| Compound | Symmetry | Method | Magnetic moment per atom [Bohr magnetons per atom] |
|---|---|---|---|
| Rb₂Gd₂Te₃S | P3m1, trigonal | r2SCAN+rVV10 | 0.00 |
| Hf₂Co₃Pt₃ | Pmmm, orthorhombic | r²SCAN | 0.34 |
| CeP₂ | P2₁/c, monoclinic | r²SCAN | 0.32 |
| Ag(BF₄)Cl | P4/nmm, tetragonal | r²SCAN | 0.00 |
| PuOsB₄ | Pbam, orthorhombic | r²SCAN | 0.00 |
| Sr₅Np₅O₁₈ | P1̄, triclinic | r2SCAN+U | 0.32 |
| FrCuPuSe₃ | Cmcm, orthorhombic | r2SCAN+rVV10 | 0.00 |
| Al₂CrO₅ | Cmcm, orthorhombic | r2SCAN+U | 0.00 |
| ordered CoSb₀.₅As₀.₅ | Pmma, orthorhombic | r²SCAN | 0.00 |
| NbFeNi | Imma, orthorhombic | r²SCAN | 0.00 |
| Mg₂Co₃O₈ | P1̄, triclinic | r2SCAN+U | 0.00 |
| Sr₂YbRuO₆ | P2₁/c, monoclinic | r²SCAN | 0.00 |
| CaCo2Ga | P63/mmc | r²SCAN | 0.00 |
| La₂FeIr₄P₃ | P4̄m2, tetragonal | r²SCAN | 0.00 |
| Na₂MnSnCl₆ | R3, rhombohedral | r2SCAN+U+rVV10 | 0.00 |
| Sr2MnSbSe5 | Cmc21 | r2SCAN+rVV10 | 0.45 |